## Ba2AgF8 in Immm, (112) surface, ending in F over Ba, from the bulk band edges
DFT (r2SCAN) results
electron affinity: 6.25 eV